| Crystal | Space group | Case | Method | Lowest optical-branch frequency at the BZ center (negative for an imaginary mode) [cm⁻¹] |
|---|---|---|---|---|
| In3Ga5Se5S3 | P3m1 | external pressure of 2 GPa | HSE06+D3(BJ) | 19.55 |
| V8Pd | I4/mmm | external pressure of 1.5 GPa | PET-OMAD-S (machine-learned potential) | 128.6 |
| ScAsO4 | Cmmm | - | r2SCAN | 123.5 |
| Rb2NaAlF6 | P-3m1 | - | r2SCAN | 69.81 |
| Y4AsBiSb2 | Cmmm | biaxial ε∥ = -3.6%, (001) plane | MACE-MPA-0 (machine-learned potential) | 52.75 |
| Li2GaVO4 | I-4 | - | MACE-MPA-0 (machine-learned potential) | 169.5 |
| Ru5IrNi3 | P31m | - | r2SCAN | 110.8 |
| Ga3AlNAs3 | P3m1 | - | r2SCAN | 51.31 |